* InGa2N3 in Cmc2_1: HSE06+D3 volume per atom 12 Å³/atom
* Ni47RhGe16 in I4/mmm: r2SCAN meta-GGA volume per atom 11 Å³/atom